| Formula | Case | Theory | Remark | ¹⁴N isotropic hyperfine coupling constant [MHz] | Axial part b of the ¹⁴N hyperfine interaction (A∥ = a_iso + 2b) [MHz] | ¹⁴N NQCC [MHz] | net unpaired spin inside the atomic Voronoi polyhedron [electrons] |
|---|---|---|---|---|---|---|---|
| GaN | Ga–Cd complex (Ga_i–Cd_Ga), charge +1, spin 1/2, about Cs symmetry, nucleus: N with 4 Ga at 1.93 to 1.99 Å, 1.93 Å from the atom with the most spin | DD-PBE0 on HSE06 geometries | this charge is never the stable one | 29.6 | 4.20 | -1.45 | 0.080 |
| AlN | Ti–C complex (Ti_Al–C_N), charge +1, spin 1/2, about C3v symmetry, nucleus: N with 4 Al at 1.89 to 1.93 Å, 5.04 Å from the atom with the most spin | PBEsol on HSE06 geometries | - | 0.14 | 0.41 | 0.24 | 0.007 |